We ran HSE06 hybrid DFT on BaSe2S (space group P-421m) (-1% uniaxial strain along [100]) and found that its calculated energy band gap is 1.9 eV.